DFT results

| crystal | symmetry | system | method | remark | result |
|---|---|---|---|---|---|
| Ge(100)-2×1:H, with a single H on every dimer atom | - | reaction SiH3Me → SiH2Me* + H* (SiH3Me = methylsilane), A = 1.28 nm² per cell | optB88-vdW//r²SCAN+rVV10 | not checked against measurements | reaction energy from the separated reactants to the adsorbed products -0.22 eV |
| the gas-phase dissociative electron attachment e⁻ + BCl2(NMe3) → BCl2⁻ + NMe3 | - | - | ωB97M-V//ωB97X-D3(BJ) | not checked against measurements | Eth (thermochemical, 0 K) 0.00 eV |
| m-HfO₂(100) surface (P21/c phase) | - | with water at a chemical potential of -1.5 eV from a free molecule's energy at 0 K, lowest termination found | r²SCAN+rVV10 | not checked against measurements | water coverage 7.4 H2O per nm² |
| MgO | Fm-3m | Ce on Mg's site | r2SCAN | - | Bader charge on Ce for defect charge state q = +2 2.24 e; Bader charge on Ce for defect charge state q = +1 1.91 e |
| the gas-phase protolysis ScCl3 + CH3OH → Sc(CH3O)Cl2 + HCl | - | - | collision-limit rate theory on CCSD(T)//ωB97X-D3(BJ) | the same calculation in ωB97M-V missed its lab check on rates; no saddle was found, and the real rate may be far lower; the pair may be trapped as a complex | log10 rate constant (upper bound, cm3 molecule-1 s-1, 100 °C, high-P limit) -10.1; log10 rate constant (upper bound, cm3 molecule-1 s-1, 200 °C, high-P limit) -9.9; log10 rate constant (upper bound, cm3 molecule-1 s-1, 300 °C, high-P limit) -9.8; log10 rate constant (upper bound, cm3 molecule-1 s-1, 400 °C, high-P limit) -9.7 |
| the gas-phase dissociative ionization e⁻ + TMDSO → CH3SiHOSiH(CH3)2⁺ (rearranged) + CH3 + 2 e⁻ | - | parent molecule: 1,1,3,3-tetramethyldisiloxane | PBE0-D3(BJ)//ωB97X-D3(BJ) | not checked against measurements | Eth (thermochemical, 0 K) 9.95 eV |
| F-terminated amorphous SiO₂ (4.1 F nm⁻²) | - | N atom (bonded to 2 C, and to Si of the surface) of intact adsorbed imidazole, surface coverage 0.69 nm⁻² | r²SCAN+rVV10 | one small patch, and a learned potential made the glass; the surface is metastable, as it has a lower form | d_min(N–C) 1.33 Å; longest N-C bond distance 1.38 Å; nitrogen–silicon bond distance to the surface 1.89 Å; vertical distance above the highest heavy atom of the adsorbate-free surface -2.0 Å |
| zero-bias junction of FE HfO₂(001) (Pca2_1) with B-terminated ZrB₂(0001) on both sides | - | sharp-interface monodomain model, 8 cation planes, ZrB₂ (AlB₂ prototype) strained to the film's in-plane cell, cubic fluorite reference for P | TASK on r²SCAN+rVV10 geometries | not checked against measurements | through-thickness electric field in the film (positive along P, negative against it) 4.7 MV/cm |
| bare, unpassivated (100) TiN | - | C atom (bonded to 2 N, and to Ti of the surface) of intact adsorbed 1,3-dimethylimidazol-2-ylidene, surface coverage 0.86 nm⁻² | r²SCAN on r²SCAN+rVV10 geometries | - | Q_Bader of C (ground state) 0.74 e |
| gas-phase reaction Rh(iPr-amd)3 + NH3 → Rh(NH2)(iPr-amd)2 + HiPr-amd | - | iPr-amd: N,N'-diisopropylacetamidinato | PBE0-D3(BJ) | - | magnitude of the imaginary frequency at the transition state 797 cm-1; interatomic distance between nitrogen and hydrogen in the transition state, for the bond that breaks 1.283 Å; interatomic distance between rhodium and nitrogen in the transition state, for the bond that breaks 3.276 Å; dTS(N-H), forming bond 1.235 Å; dTS(Rh-N), forming bond 2.035 Å |
| α-Al2O3 | R-3c | As on Al's site, charge +1, spin 1/2, about C3 symmetry, nucleus: O with 4 Al at 1.86 to 1.98 Å, 4.17 Å from the atom with the most spin, mean of 3 alike | HSE06 | this charge is never the stable one | site-projected net spin of p character (PAW sphere) 0.005 electrons |
| splitting of cyclo[CH₂CH₂CH₂CHCHCH] into cyclohexa-1,3-diene and atomic hydrogen on iridium (111) (all species adsorbed) | - | chd: 1,3-cyclohexadiene | RPBE//rev-vdW-DF2 | - | forward activation barrier from the adsorbed reactant 0.68 eV |
| O vacancy with added S near the amorphous HfO₂/amorphous InGaZn₄O₇ interface | - | d_int = 0.2 Å (in a-HfO₂, from interface #1) | HISS | one site in one model; the defect moves or rebonds away from this site; a lower structure may be missing; not checked against measurements | energy released on binding a free S atom, with the Fermi level at the conduction-band minimum of amorphous InGaZn₄O₇ 2.16 eV |
| reaction HfF(OH)₃(g) + e⁻ → HfF(OH)₂⁺(g) + OH(g) + 2e⁻ | - | - | PBE0-D3(BJ)//ωB97X-D3(BJ) | not checked against measurements | Eth (thermochemical, 0 K) 12.43 eV |
| amorphous In-Ga-Zn-O (In:Ga:Zn = 4:2:3) | - | O atom (bonded to 3 In; 3.18 Å from the defect) at an O vacancy (charge 0; the missing O was bonded to 3 In and 1 Zn; nearest metals Zn at 1.8 Å, In at 2.1 Å, In at 2.6 Å, In at 2.7 Å and Ga at 3.1 Å) | HSE06 on r²SCAN geometries | such values missed their lab check; a learned potential made the glass | ¹⁷O quadrupole coupling constant (C_Q) 5.52 MHz |
| bixbyite dysprosium(III) oxide | - | Ta in an interstitial position | HSE06 | a lower state may be missing; spin-orbit coupling matters here, and is left out; less sure for a partly filled d or f shell; a charge may not be stable; the host's gap may be too narrow; this method missed its lab check | trap level Et − Ev (+4/+3) 3.01 eV; trap depth Ec − Et (+4/+3) 2.46 eV; trap level Et − Ev (+3/+2) 3.15 eV; trap depth Ec − Et (+3/+2) 2.32 eV |
| gaseous MnO3Cl | - | name: chlorotrioxomanganese | ωB97X-D3(BJ) | - | r(Mn-O) (center to ligand) 1.536 Å; distance between Mn and Cl 2.113 Å; bond angle ∠(Cl–Mn–O) 107 °; ∠O–Mn–O 112 ° |
| zincite (zinc monoxide) | - | substitutional C impurity at the O site, charge +1, spin 3/2, about C3v symmetry, nucleus: Zn with 4 O at 1.97 Å, 3.24 Å from the atom with the most spin | PBEsol on HSE06 geometries | this charge is never the stable one | ⁶⁷Zn quadrupolar coupling constant CQ -0.61 MHz; site spin magnetisation (Voronoi-cell integration) 0.002 electrons |
| gold (Au) | Fm-3m | exchange of a solute Ir atom with a neighboring Au vacancy, jump vector (0, 0.5, 0.5) in fractional coordinates, jump length 2.92 Å | LAK + a wind-force scattering model | the same calculation in r2SCAN missed its lab check; may depend on the cell's size | electron-wind coefficient K = Z*_wind ρ for current along the jump (negative for a push along the electron flow) -427 uOhm cm |
| wurtzite ZnO alloyed with Li and Al at 25% and 25% of the cation sites, respectively | - | unstressed single-domain crystal, disorder represented by a single Zn₂₄Li₁₂Al₁₂O₄₈ quasirandom cell | LDA | not checked against measurements | elastic tensor component C11 179 GPa; elastic tensor component C12 92 GPa; elastic tensor component C13 85 GPa; elastic tensor component C33 185 GPa; elastic tensor component C44 42 GPa |
| beta-Ga2O3 | C2/m | C on O's site next to N on O's site, charge 0, spin 1/2, on the O site with 3 Ga at a mean 1.87 Å and the O site with 3 Ga at a mean 1.87 Å, about Cs symmetry, nucleus: Ga with 5 O at 1.95 to 2.21 Å and 1 C at 2.01 Å, 2.01 Å from the atom with the most spin | r²SCAN on HSE06 geometries | this charge is never the stable one | ⁶⁹Ga nuclear quadrupole coupling eQV_zz/h -42.2 MHz; site spin magnetisation (Voronoi-cell integration) -0.005 electrons |
| titanium disilicide (TiSi₂) | Fddd | C54, lattice parameters b < a < c, under purely uniaxial tensile stress in the [011] direction | r2SCAN | - | minimum eigenvalue of the acoustic tensor at 10% tensile strain 36.7 GPa |
| the gas-phase dissociative ionization e⁻ + ZnEt(iBu) → ZnEt⁺ + iBu + 2 e⁻ | - | - | B2GP-PLYP-D3(BJ)//ωB97X-D3(BJ) | not checked against measurements | Eth (thermochemical, 0 K) 9.81 eV |
| an antiparallel bilayer of PtSe2 sliding from AbC AcB to AbC BaC stacking | - | sites lettered from the bottom, anions in capitals | LDA | not checked against measurements | cell parameter a (kept at the isolated-layer value) 3.679 Å; change in the electrostatic potential jump, upper minus lower vacuum -219.3 mV; switchable out-of-plane polarization P_2D (half the absolute change in dipole per area) 0.971 pC/m; sliding activation barrier Ea 36.81 meV per unit cell; interlayer sliding barrier per unit area 3.141 meV/Å^2; maximum lateral force per unit area during interlayer sliding 756 MPa |